DFT results

interstitial O at an asymmetric Σ75 (3 -4 0)/(2 -11 10) GB in fcc Rh, 52.2°, site 84 of 164, sorted from most to least stable with an ML potential, 0.92 solute atoms nm⁻² / r2SCAN meta-GGA (remark: not checked against measurements) / segregation energy relative to the most stable bulk Rh site (negative = bound): -0.71 eV